Computed values

With r2SCAN, we obtain for YAgHg2F8 (I4/mmm) a mean atomic volume of 14.2 Å³/atom.